Q: What does r2SCAN+rVV10 give for ZrGe8Si3Se24 in C2?
A: The ΔEf is -0.42 eV atom⁻¹.